DFT results

1. the aqueous oxidation of the Si-Ge bond of Si(GeH3)(OH)F-GeH3 (a cluster model of SiGe) by peracetic acid, 3 further explicit waters, etchant at 1 mol/L, multistep oxidation: ωB97M-V/C-PCM//B3LYP-D4 (remark: this method missed its lab check) Gibbs energy of the reactant complex relative to the separated reactants (25 °C) 31.8 kJ/mol, Gibbs energy of the first transition state relative to the separated reactants (Si-O forms and H transfer, 25 °C) 56.0 kJ/mol, Gibbs energy of the intermediate relative to the separated reactants (adduct, 25 °C) 45.7 kJ/mol, Gibbs energy of the second transition state relative to the separated reactants (Ge-O forms, Si-Ge breaks and O-O breaks, 25 °C) 70.0 kJ/mol, Gibbs energy of the product complex relative to the separated reactants (25 °C) -450.5 kJ/mol
2. Al-N bond-breaking step in wet etching of AlN (modeled by the Al(OH)2(H2O)-NH2 cluster) by liquid water, +3 explicit H2O, pure H2O, hydrolysis: LC-ωPBE-D3(BJ)/SMD//B3LYP-D4 (remark: this method missed its lab check; includes the metal's uptake of water; the metal may hold too few waters) Gibbs energy of the reactant complex relative to the separated reactants (25 °C) 9.8 kJ/mol, Gibbs energy of the transition state relative to the separated reactants (Al-N breaks, 25 °C) 38.8 kJ/mol, Gibbs energy of the product complex relative to the separated reactants (25 °C) -5.9 kJ/mol
3. the aqueous cleavage of the Ga-P bond of Ga(OH)2(H2O)-PH2 (a cluster model of GaP) by H3PO4, 1 further explicit water, etchant at 1 mol/L, a path on which the metal first binds the new group: ωB97M-V/SMD//B3LYP-D4 (remark: this method missed its lab check; includes the metal's uptake of water; the metal may hold too few waters) Gibbs energy of the reactant complex relative to the separated reactants (25 °C) -28.6 kJ/mol, Gibbs energy of the first transition state relative to the separated reactants (Ga-O forms, 25 °C) 2.8 kJ/mol, Gibbs energy of the first intermediate relative to the separated reactants (with the bond whole and a new group other than water on the metal, 25 °C) -39.0 kJ/mol, Gibbs energy of the second transition state relative to the separated reactants (2 H transfers, 25 °C) 24.5 kJ/mol, Gibbs energy of the second intermediate relative to the separated reactants (with the bond whole and a new group other than water on the metal, 25 °C) -23.6 kJ/mol, Gibbs energy of the product complex relative to the separated reactants (25 °C) -41.7 kJ/mol
4. Ge–O bond cleavage in Ge(OH)-OGeOH (a cluster model of GeO) by HF in aqueous solution, 3 extra explicit H2O, [etchant] = 1 M, associative pathway: ωB97M-V/SMD//B3LYP-D4 (remark: this method missed its lab check) Gibbs energy of the reactant complex relative to the separated reactants (25 °C) 24.5 kJ/mol, Gibbs energy of the first intermediate relative to the separated reactants (adduct, 25 °C) -31.1 kJ/mol, Gibbs energy of the second transition state relative to the separated reactants (2 H transfers, 25 °C) -7.5 kJ/mol, Gibbs energy of the second intermediate relative to the separated reactants (adduct, 25 °C) -19.2 kJ/mol, Gibbs energy of the third transition state relative to the separated reactants (H transfer, 25 °C) -18.4 kJ/mol, Gibbs energy of the third intermediate relative to the separated reactants (adduct, 25 °C) -24.0 kJ/mol
5. Ti–O bond cleavage in Ti(OH)3-OTi(OH)3 (a cluster model of TiO2) by HF in aqueous solution, plus 6 explicit H2O, etchant conc. 1 M, route beginning with attachment of the incoming group to the metal: ωB97M-V/SMD//B3LYP-D4 (remark: this method missed its lab check; includes the metal's uptake of water; the metal may hold too few waters; forms with a further bridge, which can be much lower, were left out) Gibbs energy of the reactant complex relative to the separated reactants (25 °C) -25.6 kJ/mol, Gibbs energy of the first transition state relative to the separated reactants (Ti-F forms, 25 °C) 4.1 kJ/mol, Gibbs energy of the intermediate relative to the separated reactants (with the bond whole and a new group other than water on the metal, 25 °C) -51.4 kJ/mol, Gibbs energy of the second transition state relative to the separated reactants (Ti-O breaks, 25 °C) -12.8 kJ/mol, Gibbs energy of the product complex relative to the separated reactants (25 °C) -17.7 kJ/mol
6. GeH(SiH3)2-SiH3 + NH4⁺/F⁻ (aqueous Ge–Si cleavage, SiGe cluster model), explicit solvation by 3 extra waters, 1 molar etchant in preassociated form, direct channel, not via an adduct: LC-ωPBE-D3(BJ)/SMD//B3LYP-D4 (remark: this method missed its lab check) Gibbs energy of the reactant complex relative to the separated reactants (25 °C) 24.4 kJ/mol, Gibbs energy of the first transition state relative to the separated reactants (Ge-F forms, Ge-O forms and Ge-Si breaks, 25 °C) 191.8 kJ/mol, Gibbs energy of the intermediate relative to the separated reactants (with the bond broken and a new group on the center, 25 °C) 190.7 kJ/mol, Gibbs energy of the second transition state relative to the separated reactants (H transfer, 25 °C) 185.7 kJ/mol, Gibbs energy of the product complex relative to the separated reactants (25 °C) 61.6 kJ/mol
7. Si-Si bond of the silicon cluster model SiH3-SiH3 undergoing oxidation by H2O2 in aqueous solution, stepwise oxidative pathway, 1 M etchant, 4 added explicit waters: ωB97M-V/C-PCM//B3LYP-D4 (remark: this method missed its lab check) Gibbs energy of the reactant complex relative to the separated reactants (25 °C) 32.5 kJ/mol, Gibbs energy of the intermediate relative to the separated reactants (with the bond whole, 25 °C) 108.7 kJ/mol, Gibbs energy of the second transition state relative to the separated reactants (Si-O forms, Si-Si breaks, O-O breaks and H transfer, 25 °C) 133.4 kJ/mol, Gibbs energy of the product complex relative to the separated reactants (25 °C) -477.9 kJ/mol
8. reaction of GeH3-H with aqueous H3O⁺ that breaks the Ge-H bond by acid hydrolysis, 3 additional explicit water molecules, 1 M etchant, direct pathway without adduct formation: r2SCAN-D4/SMD//B3LYP-D4 (remark: this method missed its lab check) Gibbs energy of the reactant complex relative to the separated reactants (25 °C) 31.8 kJ/mol, Gibbs energy of the transition state relative to the separated reactants (Ge-O forms, Ge-H breaks and 2 H transfers, 25 °C) 131.6 kJ/mol, Gibbs energy of the product complex relative to the separated reactants (25 °C) 23.7 kJ/mol
9. aqueous cleavage of the Si-Si bond of SiF-Si at a corner of a ten-atom cage cut from silicon and capped with H, as on a (111) face (a cluster model of silicon) by water (helped by H3PO4), 3 extra explicit H2O, [etchant] = 1 M, associative pathway: ωB97M-V/C-PCM//B3LYP-D4 (remark: this method missed its lab check) Gibbs energy of the reactant complex relative to the separated reactants (25 °C) 37.5 kJ/mol, Gibbs energy of the first transition state relative to the separated reactants (Si-O forms, 25 °C) 92.4 kJ/mol, Gibbs energy of the intermediate relative to the separated reactants (adduct, 25 °C) 80.6 kJ/mol, Gibbs energy of the second transition state relative to the separated reactants (Si-Si breaks and 2 H transfers, 25 °C) 110.5 kJ/mol, Gibbs energy of the product complex relative to the separated reactants (25 °C) -48.0 kJ/mol
10. the aqueous cleavage of the Si-C bond of SiF3-CH2OH (a cluster model of a low-k film, as made or after a plasma) by acid hydrolysis with H3O⁺, 3 further explicit waters, etchant at 1 mol/L, associative path: ωB97M-V/SMD//B3LYP-D4 (remark: this method missed its lab check; probably too high, as the hydronium must stay beside the bond) Gibbs energy of the reactant complex relative to the separated reactants (25 °C) 33.3 kJ/mol, Gibbs energy of the first transition state relative to the separated reactants (Si-O forms and 2 H transfers, 25 °C) 65.6 kJ/mol, Gibbs energy of the intermediate relative to the separated reactants (adduct, 25 °C) 43.9 kJ/mol, Gibbs energy of the second transition state relative to the separated reactants (Si-O forms, Si-C breaks and H transfer, 25 °C) 168.8 kJ/mol, Gibbs energy of the product complex relative to the separated reactants (25 °C) -67.4 kJ/mol
11. neutral Si–N hydrolysis of Si(NH2)3-NH2 (Si3N4 cluster model) in water, microsolvated with 1 extra H2O, in neat H2O, associative (via adduct): ωB97M-V/C-PCM//B3LYP-D4 (remark: this method missed its lab check) Gibbs energy of the reactant complex relative to the separated reactants (25 °C) 17.6 kJ/mol, Gibbs energy of the first transition state relative to the separated reactants (Si-O forms and 2 H transfers, 25 °C) 95.3 kJ/mol, Gibbs energy of the intermediate relative to the separated reactants (adduct, 25 °C) 9.2 kJ/mol, Gibbs energy of the product complex relative to the separated reactants (25 °C) -36.7 kJ/mol
12. attack by H2PO4⁻(aq) on the SiON model cluster Si(OSiH3)2(NH2)-NHSiH3 with rupture of the Si–N bond, 3 extra explicit H2O, [etchant] = 1 M, associative pathway: ωB97M-V/SMD//B3LYP-D4 (remark: this method missed its lab check) Gibbs energy of the reactant complex relative to the separated reactants (25 °C) 16.9 kJ/mol, Gibbs energy of the first intermediate relative to the separated reactants (adduct, 25 °C) -17.1 kJ/mol, Gibbs energy of the second transition state relative to the separated reactants (H transfer, 25 °C) 21.8 kJ/mol, Gibbs energy of the second intermediate relative to the separated reactants (adduct, 25 °C) 7.7 kJ/mol, Gibbs energy of the third transition state relative to the separated reactants (Si-N breaks, 25 °C) 27.0 kJ/mol, Gibbs energy of the product complex relative to the separated reactants (25 °C) -52.9 kJ/mol
13. NH3-aided hydrolytic Si-O bond rupture in Si(OH)3-OGe(OH)3 in water, a cluster model of SiGe's oxide, 3 extra explicit H2O, [etchant] = 1 M, associative pathway: ωB97M-V/C-PCM//B3LYP-D4 (remark: this method missed its lab check) Gibbs energy of the reactant complex relative to the separated reactants (25 °C) 2.0 kJ/mol, Gibbs energy of the first transition state relative to the separated reactants (Si-O forms and H transfer, 25 °C) 51.6 kJ/mol, Gibbs energy of the intermediate relative to the separated reactants (adduct, 25 °C) 30.2 kJ/mol, Gibbs energy of the second transition state relative to the separated reactants (Si-O breaks, 25 °C) 61.0 kJ/mol, Gibbs energy of the product complex relative to the separated reactants (25 °C) 21.3 kJ/mol
14. aqueous cleavage of the Si-O bond of Si(OH)F2-OH by two HF, extra explicit H2O: 3, etchant: 1 mol/L, preassociated, mechanism: associative: LC-ωPBE-D3(BJ)/SMD//B3LYP-D4 (remark: this method missed its lab check) Gibbs energy of the reactant complex relative to the separated reactants (25 °C) 18.7 kJ/mol, Gibbs energy of the first transition state relative to the separated reactants (Si-F forms and 2 H transfers, 25 °C) 44.2 kJ/mol, Gibbs energy of the first intermediate relative to the separated reactants (adduct, 25 °C) 12.7 kJ/mol, Gibbs energy of the second intermediate relative to the separated reactants (adduct, 25 °C) 13.4 kJ/mol, Gibbs energy of the third transition state relative to the separated reactants (Si-O breaks, 25 °C) 40.3 kJ/mol, Gibbs energy of the product complex relative to the separated reactants (25 °C) -9.0 kJ/mol
15. aqueous cleavage of the Si-O bond of Si(OSiH3)2(O⁻)-OSiH3 (a cluster model of SiO2 in an alkali) by OH⁻, 3 extra explicit H2O, [etchant] = 1 M, associative pathway: LC-ωPBE-D3(BJ)/SMD//B3LYP-D4 (remark: this method missed its lab check; continuum solvation is poor at so high a charge) Gibbs energy of the reactant complex relative to the separated reactants (25 °C) 28.7 kJ/mol, Gibbs energy of the first transition state relative to the separated reactants (Si-O forms and H transfer, 25 °C) 81.6 kJ/mol, Gibbs energy of the intermediate relative to the separated reactants (adduct, 25 °C) 38.8 kJ/mol, Gibbs energy of the second transition state relative to the separated reactants (Si-O breaks, 25 °C) 52.4 kJ/mol, Gibbs energy of the product complex relative to the separated reactants (25 °C) -3.0 kJ/mol
16. Si-C cleavage by NH2O⁻(aq) in SiF3-CH2SiH3 (cluster model for SiC or SiCO), 3 extra explicit H2O, [etchant] = 1 M, associative pathway: LC-ωPBE-D3(BJ)/SMD//B3LYP-D4 (remark: this method missed its lab check) Gibbs energy of the reactant complex relative to the separated reactants (25 °C) 28.4 kJ/mol, Gibbs energy of the first intermediate relative to the separated reactants (adduct, 25 °C) -48.5 kJ/mol, Gibbs energy of the second transition state relative to the separated reactants (Si-O forms, 25 °C) -5.7 kJ/mol, Gibbs energy of the second intermediate relative to the separated reactants (adduct, 25 °C) -16.2 kJ/mol, Gibbs energy of the third transition state relative to the separated reactants (3 H transfers, 25 °C) 17.7 kJ/mol, Gibbs energy of the third intermediate relative to the separated reactants (adduct, 25 °C) -14.4 kJ/mol
17. OH⁻/N(CH3)4⁺ etching of the Ge-H bond of the Ge(GeH3)3-H cluster (model for Ge) in water, explicit solvation by 3 extra waters, 1 molar etchant in preassociated form, direct channel, not via an adduct: LC-ωPBE-D3(BJ)/SMD//B3LYP-D4 (remark: this method missed its lab check) Gibbs energy of the reactant complex relative to the separated reactants (25 °C) 17.1 kJ/mol, Gibbs energy of the intermediate relative to the separated reactants (with the bond broken and a new group on the center, 25 °C) 115.6 kJ/mol, Gibbs energy of the second transition state relative to the separated reactants (H transfer, 25 °C) 117.3 kJ/mol, Gibbs energy of the product complex relative to the separated reactants (25 °C) 15.7 kJ/mol
18. aqueous cleavage of the Si-O bond of Si-OH at a corner of the cube Si8O12, whose other corners bear H (a cluster model of SiO2) by F⁻, 3 extra explicit H2O, [etchant] = 1 M, associative pathway: r2SCAN-D4/SMD//B3LYP-D4 (remark: this method missed its lab check) Gibbs energy of the reactant complex relative to the separated reactants (25 °C) 11.4 kJ/mol, Gibbs energy of the first transition state relative to the separated reactants (Si-F forms, 25 °C) 42.0 kJ/mol, Gibbs energy of the intermediate relative to the separated reactants (adduct, 25 °C) 22.0 kJ/mol, Gibbs energy of the second transition state relative to the separated reactants (Si-O breaks, 25 °C) 99.5 kJ/mol, Gibbs energy of the product complex relative to the separated reactants (25 °C) 86.1 kJ/mol
19. aqueous cleavage of the Si-C bond of Si(OH)2F-CH2SiH3 (a cluster model of SiC or SiCO) by two HF molecules, extra explicit H2O: 3, etchant: 1 mol/L, preassociated, mechanism: associative: ωB97M-V/SMD//B3LYP-D4 (remark: this method missed its lab check) Gibbs energy of the reactant complex relative to the separated reactants (25 °C) 23.3 kJ/mol, Gibbs energy of the first transition state relative to the separated reactants (Si-F forms, 25 °C) 52.5 kJ/mol, Gibbs energy of the first intermediate relative to the separated reactants (adduct, 25 °C) 33.3 kJ/mol, Gibbs energy of the second transition state relative to the separated reactants (Si-F forms and 3 H transfers, 25 °C) 98.7 kJ/mol, Gibbs energy of the second intermediate relative to the separated reactants (adduct, 25 °C) 17.4 kJ/mol, Gibbs energy of the third transition state relative to the separated reactants (Si-C breaks and H transfer, 25 °C) 137.6 kJ/mol
20. the aqueous cleavage of the Si-O bond of SiF3-OGa(OH)2(H2O) (a cluster model of a silicate of Ga) by F⁻, 3 further explicit waters, etchant at 1 mol/L, associative path: ωB97M-V/C-PCM//B3LYP-D4 (remark: this method missed its lab check; includes the metal's uptake of water; the metal may hold too few waters; forms with a further bridge, which can be much lower, were left out) Gibbs energy of the reactant complex relative to the separated reactants (25 °C) -28.4 kJ/mol, Gibbs energy of the first transition state relative to the separated reactants (Si-F forms, 25 °C) -11.3 kJ/mol, Gibbs energy of the first intermediate relative to the separated reactants (adduct, 25 °C) -44.9 kJ/mol, Gibbs energy of the second transition state relative to the separated reactants (H transfer, 25 °C) -37.8 kJ/mol, Gibbs energy of the second intermediate relative to the separated reactants (adduct, 25 °C) -44.7 kJ/mol, Gibbs energy of the third transition state relative to the separated reactants (Si-O forms, 25 °C) -32.3 kJ/mol
21. the aqueous cleavage of the Si-N bond of Si(NH2)2(OH)-NHSiH3 (a cluster model of silicon nitride) by HF, 6 further explicit waters, etchant at 1 mol/L, associative path: PBE0-D3(BJ)/SMD//B3LYP-D4 (remark: this method missed its lab check) Gibbs energy of the reactant complex relative to the separated reactants (25 °C) -12.2 kJ/mol, Gibbs energy of the first transition state relative to the separated reactants (Si-O forms, 25 °C) 20.7 kJ/mol, Gibbs energy of the first intermediate relative to the separated reactants (adduct, 25 °C) 0.3 kJ/mol, Gibbs energy of the second transition state relative to the separated reactants (H transfer, 25 °C) -1.2 kJ/mol, Gibbs energy of the second intermediate relative to the separated reactants (adduct, 25 °C) -8.4 kJ/mol, Gibbs energy of the third transition state relative to the separated reactants (H transfer, 25 °C) -3.9 kJ/mol
22. Si–N bond cleavage in water of the SiON model cluster Si(OSiH3)(NH2)2–NHSiH3 by HF2⁻ accompanied by NH4⁺, extra explicit H2O: 3, etchant: 1 mol/L, preassociated, mechanism: associative: ωB97M-V/C-PCM//B3LYP-D4 (remark: this method missed its lab check) Gibbs energy of the reactant complex relative to the separated reactants (25 °C) 38.2 kJ/mol, Gibbs energy of the first transition state relative to the separated reactants (Si-F forms, 25 °C) 43.4 kJ/mol, Gibbs energy of the first intermediate relative to the separated reactants (adduct, 25 °C) -23.5 kJ/mol, Gibbs energy of the second transition state relative to the separated reactants (2 H transfers, 25 °C) 13.4 kJ/mol, Gibbs energy of the second intermediate relative to the separated reactants (adduct, 25 °C) -14.2 kJ/mol, Gibbs energy of the third transition state relative to the separated reactants (Si-F forms, 25 °C) 15.7 kJ/mol
23. aqueous cleavage of the In-O bond of [In(OH)3-OSi(OH)3]⁻ (a cluster model of a silicate of In) by HF with H3O⁺, pathway with the new ligand coordinating to the metal first, 3 additional explicit waters, preformed etchant complex at 1 mol/L: ωB97M-V/C-PCM//B3LYP-D4 (remark: this method missed its lab check; includes the metal's uptake of water; the metal may hold too few waters; forms with a further bridge, which can be much lower, were left out) Gibbs energy of the reactant complex relative to the separated reactants (25 °C) -124.3 kJ/mol, Gibbs energy of the first transition state relative to the separated reactants (In-F forms, 25 °C) -97.6 kJ/mol
24. the aqueous cleavage of the Ga-O bond of Ga(OH)2(H2O)-OSn(OH)3 (a cluster model of an oxide of In, Ga, Zn or Sn, such as IGZO or ITO) by water, 3 further explicit waters, in pure water, hydrolysis: ωB97M-V/SMD//B3LYP-D4 (remark: this method missed its lab check; includes the metal's uptake of water; the metal may hold too few waters; forms with a further bridge, which can be much lower, were left out) Gibbs energy of the reactant complex relative to the separated reactants (25 °C) -72.4 kJ/mol, Gibbs energy of the transition state relative to the separated reactants (Ga-O breaks, 25 °C) -39.0 kJ/mol, Gibbs energy of the product complex relative to the separated reactants (25 °C) -54.5 kJ/mol
25. aqueous cleavage of the Si-H bond of SiF3-H by F⁻ with NH4⁺, extra explicit H2O: 3, etchant: 1 mol/L, preassociated, mechanism: associative: r2SCAN-D4/SMD//B3LYP-D4 (remark: this method missed its lab check) Gibbs energy of the reactant complex relative to the separated reactants (25 °C) 25.8 kJ/mol, Gibbs energy of the first intermediate relative to the separated reactants (adduct, 25 °C) -30.9 kJ/mol, Gibbs energy of the second transition state relative to the separated reactants (Si-O forms, 25 °C) -12.8 kJ/mol, Gibbs energy of the second intermediate relative to the separated reactants (adduct, 25 °C) -18.1 kJ/mol, Gibbs energy of the third transition state relative to the separated reactants (Si-H breaks and 3 H transfers, 25 °C) 13.8 kJ/mol, Gibbs energy of the product complex relative to the separated reactants (25 °C) -121.3 kJ/mol
26. NH2O⁻ attack on a Ge(SiH3)3-SiH3 cluster representing SiGe with Ge–Si bond rupture in aqueous medium, 3 additional explicit water molecules, 1 M etchant, direct pathway without adduct formation: LC-ωPBE-D3(BJ)/SMD//B3LYP-D4 (remark: this method missed its lab check) Gibbs energy of the reactant complex relative to the separated reactants (25 °C) 30.2 kJ/mol, Gibbs energy of the intermediate relative to the separated reactants (with the bond broken and a new group on the center, 25 °C) 135.0 kJ/mol, Gibbs energy of the second transition state relative to the separated reactants (Ge-O forms and H transfer, 25 °C) 148.3 kJ/mol, Gibbs energy of the product complex relative to the separated reactants (25 °C) 66.2 kJ/mol
27. OH⁻-mediated Ge–Si bond breaking with N(CH3)4⁺ participation in the SiGe model compound GeH3-SiH3 in water, explicit solvation by 3 extra waters, 1 molar etchant in preassociated form, direct channel, not via an adduct: LC-ωPBE-D3(BJ)/SMD//B3LYP-D4 (remark: this method missed its lab check) Gibbs energy of the reactant complex relative to the separated reactants (25 °C) 24.7 kJ/mol, Gibbs energy of the first transition state relative to the separated reactants (Ge-O forms and Ge-Si breaks, 25 °C) 116.3 kJ/mol, Gibbs energy of the intermediate relative to the separated reactants (with the bond broken and a new group on the center, 25 °C) 108.7 kJ/mol, Gibbs energy of the second transition state relative to the separated reactants (H transfer, 25 °C) 116.9 kJ/mol, Gibbs energy of the product complex relative to the separated reactants (25 °C) 20.9 kJ/mol
28. splitting of the silicon–hydrogen bond of Si(SiH3)3–H (a cluster mimicking silicon) by HF dissolved in water, 2 extra explicit H2O, [etchant] = 1 M, associative pathway: ωB97M-V/SMD//B3LYP-D4 (remark: this method missed its lab check) Gibbs energy of the reactant complex relative to the separated reactants (25 °C) 30.8 kJ/mol, Gibbs energy of the intermediate relative to the separated reactants (adduct, 25 °C) 113.7 kJ/mol, Gibbs energy of the second transition state relative to the separated reactants (Si-H breaks and 2 H transfers, 25 °C) 134.1 kJ/mol, Gibbs energy of the product complex relative to the separated reactants (25 °C) -26.7 kJ/mol
29. the aqueous cleavage of the Ge-H bond of Ge(GeH3)3-H (a cluster model of germanium) by HF with H3O⁺, 3 further explicit waters, etchant at 1 mol/L, its parts already together, direct path with no adduct: ωB97M-V/C-PCM//B3LYP-D4 (remark: this method missed its lab check) Gibbs energy of the reactant complex relative to the separated reactants (25 °C) 57.6 kJ/mol, Gibbs energy of the transition state relative to the separated reactants (Ge-F forms, Ge-H breaks and 3 H transfers, 25 °C) 143.6 kJ/mol, Gibbs energy of the product complex relative to the separated reactants (25 °C) 27.6 kJ/mol
30. HF/H3PO4 attack on the Si–N bond of Si(OSiH3)3–NHSiH3 (SiON cluster model) in water, extra explicit H2O: 3, etchant: 1 mol/L, preassociated, mechanism: associative: PBE0-D3(BJ)/SMD//B3LYP-D4 (remark: this method missed its lab check) Gibbs energy of the reactant complex relative to the separated reactants (25 °C) 23.0 kJ/mol, Gibbs energy of the first transition state relative to the separated reactants (Si-F forms and 2 H transfers, 25 °C) 59.0 kJ/mol, Gibbs energy of the intermediate relative to the separated reactants (adduct, 25 °C) 10.2 kJ/mol, Gibbs energy of the second transition state relative to the separated reactants (Si-N breaks, 25 °C) 23.8 kJ/mol, Gibbs energy of the product complex relative to the separated reactants (25 °C) -26.1 kJ/mol
31. the aqueous cleavage of the Si-Cl bond of SiCl2(OH)-Cl by water (helped by HF), 3 further explicit waters, etchant at 1 mol/L, associative path: PBE0-D3(BJ)/SMD//B3LYP-D4 (remark: this method missed its lab check) Gibbs energy of the reactant complex relative to the separated reactants (25 °C) 11.1 kJ/mol
32. the aqueous oxidation of the Ge-H bond of GeH2(SiH3)-H (a cluster model of SiGe) by H2O2 with NH3, 3 further explicit waters, etchant at 1 mol/L, its parts already together, one-step oxidation: PBE0-D3(BJ)/SMD//B3LYP-D4 (remark: this method missed its lab check) Gibbs energy of the reactant complex relative to the separated reactants (25 °C) 26.4 kJ/mol, Gibbs energy of the transition state relative to the separated reactants (Ge-O forms, H-O forms, Ge-H breaks, O-O breaks and H transfer, 25 °C) 132.9 kJ/mol, Gibbs energy of the product complex relative to the separated reactants (25 °C) -329.0 kJ/mol